(110)-oriented Zn₄Au₅Ge surface (P4/mmm, no. 123), 4.5 Å film by PBEsol -> average nearest-neighbor distance ⟨dNN⟩ 2.660 Å, slab thickness d between the centres of the outermost atoms 2.642 Å, closest atom–atom distance 2.645 Å
AgV₂O₆ (P1̄, no. 2) by SevenNet-0 (machine-learned potential) -> Hill shear modulus 15.36 GPa, VRH-averaged elastic modulus E 38.48 GPa, Poisson's ratio (Voigt–Reuss–Hill average) 0.253, longitudinal sound velocity vl (polycrystalline) 3.480 km s⁻¹, polycrystalline shear wave velocity 2.001 km s⁻¹, elastic Debye temperature θD 270.0 K
LiZrRhPb (F-43m), Sn substituting for Pb, 1 in 8 by HSE06 -> calculated largest eigenvalue gap in the neighborhood of the Fermi level 1.635 eV, calculated energy separation between the highest filled and lowest empty states 1.635 eV
(100)-oriented CeOBiS₂ surface (P4/nmm, no. 129), 8.0 Å film by PBEsol -> magnetic moment 0.12 μ_B/atom
ZnCuAs (F4̄3m, no. 216) by PET-OMAD-S (machine-learned potential) -> minimum optical phonon frequency ω_min at the Γ point (imaginary modes negative) 124.7 cm⁻¹
LaAuAs (P3m1) by HSE06 -> calculated energy band gap 0.00 eV
Ni₁₀NbTa (P1̄, no. 2) by MS0 -> electronic density of states near the Fermi level (within about 0.4 eV) 0.925 states/eV per atom
Zn₃CdSTe₃ (Pm, no. 6), V(Te)⁰ defect (site 2 of 3), 32-atom cell, from the pure elements by LDA (remark: doubtful: it includes the strain energy of another functional's geometry) -> formation energy E_f 4.21 eV
YFrPo₂ (P6₃/mmc, no. 194) by HSE06 -> calculated largest eigenvalue gap in the neighborhood of the Fermi level 1.810 eV, calculated energy separation between the highest filled and lowest empty states 1.810 eV
TiAsS₄ (P2/m, no. 10), 2D form, 2 layers by HSE06+D3(BJ) (remark: doubtful) -> workfunction 6.16 eV
RhRuNbSc (F4̄3m, no. 216), Sc(Ru)⁰ defect, 32-atom cell, from the pure elements by HSE06 (remark: doubtful: it includes the strain energy of another functional's geometry) -> formation energy E_f 2.21 eV
AlGaSc, thin film exposing the (001) face, about 8 Å thick (on the ordered crystal's own axes) by HSE06 -> electronic density of states near the Fermi level (within about 0.2 eV) 0.348 states/eV per atom